Calculated properties

formula; space group; theory; remark; ΔE_mix vs. Fm-3m NaIn2GaF6 and Fm-3m NaK2GaF6 [meV/atom]
F6GaInKNa; No. 216; DFT (PBEsol); doubtful: the cell and its end members may not have kept one structure; -0.850